Calculated properties

Crystal; Space group; Functional; Volume [Å^3/atom]
Mo₁₅CrCa₈O₃₂; C2/m, No. 12; r2SCAN+U; 13.5